We ran r2SCAN-D4/SMD//B3LYP-D4 with no outer waters on the aqueous equilibrium [Sb(OH)3] + H3PO4 + H2O ⇌ [Sb(H2PO4)(OH)2(H2O)2] (ligand, in any protonation state: phosphate) (remark: not checked against measurements, and ωB97M-V/SMD's mean absolute error on binding constants is 8.1 log units) and found that its log10 equilibrium constant (25 °C) is 2.1.
When ligand exchange between [HfF3(OH)3]²⁻ and HF in water (yielding [HfF4(OH)2]²⁻ + H2O) is calculated with ωB97M-V/SMD//B3LYP-D4 with 12 explicit outer waters (remark: not checked against measurements, and ωB97M-V/SMD's mean absolute error on binding constants is 1.8 log units), the log10 equilibrium constant (25 °C) is 9.8 and the standard Gibbs energy of reaction (ΔrG°) at 25 °C is -55.8 kJ mol⁻¹.
When the aqueous equilibrium [Zr(OH)4(H2O)2] + C2H5NO2 ⇌ [Zr(C2H4NO2)(OH)3(H2O)] + 2 H2O (ligand, in any protonation state: glycinate) is calculated with ωB97M-V/SMD//B3LYP-D4 with 12 explicit outer waters plus a DLPNO-CCSD(T) correction found without them (remark: not checked against measurements, and ωB97M-V/SMD's mean absolute error on binding constants is 1.8 log units), the log10 equilibrium constant (25 °C) is 1.9.
When the formation of [MoO3(C6H4NO2)(OH)]²⁻ from [MoO4]²⁻ and C6H5NO2 in aqueous solution (ligand, in any protonation state: picolinate) is calculated with r2SCAN-D4/SMD//B3LYP-D4 with 12 explicit outer waters (remark: not checked against measurements, and ωB97M-V/SMD's mean absolute error on binding constants is 1.8 log units), the log10 equilibrium constant (25 °C) is -1.3.